Computed values

Within HSE06 on r²SCAN geometries, an O atom (bonded to 1 In, 1 Ga and 1 Zn; 2.91 Å from the defect) at interstitial H (charge -1; as H on metal; nearest metals Ga at 1.6 Å, Zn at 1.7 Å, In at 3.3 Å, Ga at 3.4 Å and In at 3.4 Å) in low-density amorphous structure of InGaZnO4 at 5.24 grams per cubic centimetre (remark: such values missed their lab check; a learned potential made the glass; usually not the lowest form at this charge) is found to have a ¹⁷O quadrupolar coupling constant C_Q of 4.29 MHz.